Calculated properties

## tetragonal Fe5Ti4Hf in P4/mmm
r2SCAN results
unscreened plasma energy of the conduction electrons: 3.38 eV
smallest principal value of unscreened ħω_p: 3.25 eV
lowest bulk plasmon energy: 10.39 eV
solar absorptance at zero transmittance: 45 %
visible transmittance T_vis at a film thickness of 10 nm: 12 %
width of the energy range where the principal components of Re ε differ in sign: 0.00 eV

## orthorhombic Cu6PdGe2 in Immm
r2SCAN results
unscreened plasma energy of the conduction electrons: 5.53 eV
smallest principal value of unscreened ħω_p: 3.58 eV
lowest bulk plasmon energy: 15.00 eV
LSPR quality factor −ε′/ε″ (λ = 633 nm): 0.68
solar absorptance at zero transmittance: 31 %
visible transmittance T_vis at a film thickness of 10 nm: 29 %

## tetragonal Ni5TiSb in P4/mmm
r2SCAN results
unscreened plasma energy of the conduction electrons: 2.36 eV
smallest principal value of unscreened ħω_p: 2.06 eV
lowest bulk plasmon energy: 14.72 eV
LSPR quality factor −ε′/ε″ (λ = 633 nm): 0.44
solar absorptance at zero transmittance: 35 %
visible transmittance T_vis at a film thickness of 10 nm: 16 %

## cubic Pd20La3Ge6 in Fm-3m
r2SCAN results
unscreened plasma energy of the conduction electrons: 3.05 eV
lowest bulk plasmon energy: 21.70 eV
LSPR quality factor −ε′/ε″ (λ = 633 nm): 0.15
solar absorptance at zero transmittance: 45 %
visible transmittance T_vis at a film thickness of 10 nm: 34 %
average interband ε₂ between 800 and 2500 nm: 33

## cubic Au7Ge in Fm-3m
r2SCAN results
unscreened plasma energy of the conduction electrons: 5.49 eV
LSPR quality factor −ε′/ε″ (λ = 633 nm): 1.7
solar absorptance at zero transmittance: 25 %
visible transmittance T_vis at a film thickness of 10 nm: 38 %
average interband ε₂ between 800 and 2500 nm: 76

## tetragonal GaRhNi2 in P4/mmm
r2SCAN results
unscreened plasma energy of the conduction electrons: 5.24 eV
smallest principal value of unscreened ħω_p: 4.58 eV
lowest bulk plasmon energy: 16.81 eV
LSPR quality factor −ε′/ε″ (λ = 633 nm): 0.09
solar absorptance at zero transmittance: 36 %
visible transmittance T_vis at a film thickness of 10 nm: 19 %

## cubic RhLu in Pm-3m
r2SCAN results
unscreened plasma energy of the conduction electrons: 5.02 eV
lowest bulk plasmon energy: 11.64 eV
LSPR quality factor −ε′/ε″ (λ = 633 nm): 0.60
solar absorptance at zero transmittance: 39 %
visible transmittance T_vis at a film thickness of 10 nm: 45 %
average interband ε₂ between 800 and 2500 nm: 34

## rhombohedral In2RhRuLa6 in R-3
r2SCAN results
unscreened plasma energy of the conduction electrons: 2.31 eV
smallest principal value of unscreened ħω_p: 2.26 eV
lowest bulk plasmon energy: 10.98 eV
LSPR quality factor −ε′/ε″ (λ = 633 nm): 0.17
solar absorptance at zero transmittance: 42 %
visible transmittance T_vis at a film thickness of 10 nm: 26 %